Computed values

- Sc2ZnSnO6 (P-6m2): rigid-ion Morse (force field) elastic stiffness c11 108.8 GPa, elastic stiffness c12 321.8 GPa, elastic stiffness c13 94.78 GPa, elastic stiffness c33 223.5 GPa, elastic stiffness c44 55.69 GPa
- ZrPtS4 (P2/m), +3% uniaxial strain along [010], other dimensions held: HSE03 theoretical band-gap energy 1.0 eV
- Sr2ZrHfO6 (P4/mmm): r²SCAN theoretical lowest direct band-gap energy E_dir 4.279 eV
- BeGa2O4 (P21/m), +3.6% biaxial strain in the (001) plane, other dimensions held: PET-OMat-S+D3(BJ) (machine-learned potential) strain energy 27.75 meV atom⁻¹, average in-plane stress (σ_xx + σ_yy)/2 (tensile > 0) 10.04 GPa